crystal & space group & system & method & result \\
\hline
ordered Al$_{0.5}$In$_{0.5}$GaNAs & Pm & biaxial ε$_{∥}$ = +3%, (001) plane & PBEsol & density of electronic states g(E) within roughly 0.2 eV on either side of the Fermi level 0.025 states/eV per atom; total energy per atom referenced to zero strain 18.25 meV per atom; average in-plane stress (σ$_{xx}$ + σ$_{yy}$)/2 (tensile > 0) 5.531 GPa \\
2H-elemental silver & - & - & PBEsol+D3(BJ) & density of electronic states g(E) within roughly 0.2 eV on either side of the Fermi level 0.275 states/eV per atom; average v$_{F}$ 13.41 10⁵ m/s \\